Calculated properties

Q: What does PBEsol give for an AlGa3P2As2(11-20) slab in R3m, rhombohedral (slab thickness = 5.9 Å)?
A: The electron affinity is 5.06 eV.

Task: estimate the HSE06 result for a sheet of GeBi2Te4 in R3m (1 layer) (remark: doubtful: the step to a band edge, which was taken from another method's bands, may not hold here).
Answer: electron affinity 4.85 eV

Task: estimate the r²SCAN+rVV10 result for a tantala(010) slab in Pmmn, orthorhombic (slab thickness = 19.5 Å).
Answer: electron affinity 4.43 eV
In the lab, Ta2O5 (phase not stated) shows an electron affinity of 3.3 eV.

Q: What does PBE give for a ZnMg2STe2(11-20) slab in P3m1, trigonal (slab thickness = 8.7 Å)?
A: The electron affinity is 3.76 eV.

Q: What does PBEsol+D3(BJ) give for the (11-20) surface of KBiS2 in R-3m (6.2 Å film)?
A: The electron affinity is 3.39 eV.

Q: What does HSE06@PBE give for an atomically thin sheet of CdI2-type tin(IV) selenide (3-layer-thick film)?
A: The electron affinity is 5.11 eV.
In the lab, SnSe2 (P-3m1) shows an electron affinity of 5.18 eV (n-type).

Q: What does r²SCAN give for a SnPb4Te5(11-20) slab in R-3m, rhombohedral (slab thickness = 4.5 Å)?
A: The electron affinity is 3.55 eV.

Task: estimate the PBEsol result for the (11-20) surface of Y2CSe in R-3m (3.7 Å film).
Answer: electron affinity 2.25 eV